DFT results

According to PBEsol on HSE06 geometries, the H-H pair (Hᵢ–Hᵢ) in hafnon (hafnium silicate) (charge -1, spin 1/2, about C2 symmetry, nucleus: O with 1 Si at 1.64 Å and 2 Hf at 2.12 to 2.31 Å, 1.98 Å from the atom with the most spin, mean of 2 alike) (remark: this charge is never the stable one) has an isotropic ¹⁷O hyperfine coupling a of -22.4 MHz, an axial ¹⁷O hyperfine coupling b (A∥ = a + 2b) of -8.89 MHz and a net spin on the atom (in its Voronoi cell) of 0.051 electrons.

At the r2SCAN on HSE06 geometries level, Fe incorporated on the Si sublattice (Fe(Si)) in alpha-quartz silica [P3₂21, trigonal] (charge +1, spin 3/2, about C2 symmetry, nucleus: O with 2 Si at 1.60 to 1.63 Å, 4.22 Å from the atom with the most spin, mean of 2 alike, the lower in isotropic coupling's size of 2 such) (remark: in a test radical the isotropic part was over 25% off the all-electron value) shows an isotropic ¹⁷O hyperfine coupling a of -0.83 MHz and an axial ¹⁷O hyperfine coupling b (A∥ = a + 2b) of -0.58 MHz.

At the PBEsol on HSE06 geometries level, the H-Mg pair (Hᵢ–Mg(Al)) in α-aluminum oxide [R-3c, rhombohedral] (charge +2, spin 1, about C1 symmetry, nucleus: O with 4 Al at 1.88 to 2.03 Å, 4.47 Å from the atom with the most spin) shows an isotropic ¹⁷O hyperfine coupling a of -7.44 MHz, an axial ¹⁷O hyperfine coupling b (A∥ = a + 2b) of -15.1 MHz, a quadrupole coupling eQVzz/h of ¹⁷O of -1.41 MHz and a net spin on the atom (in its Voronoi cell) of 0.187 electrons.

At the PBEsol on HSE06 geometries level, a native O interstitial (Oᵢ) in o-hafnia [Pca2₁, orthorhombic] (charge -1, spin 1/2, about C1 symmetry, nucleus: O with 1 O at 2.00 Å and 4 Hf at 2.07 to 2.88 Å, part of the defect and with the most spin) (remark: this charge is never the stable one; the electron may be partly the host's own) shows an isotropic ¹⁷O hyperfine coupling a of -41.0 MHz, an axial ¹⁷O hyperfine coupling b (A∥ = a + 2b) of -76.2 MHz, a quadrupole coupling eQVzz/h of ¹⁷O of -6.69 MHz and a net spin on the atom (in its Voronoi cell) of 0.475 electrons.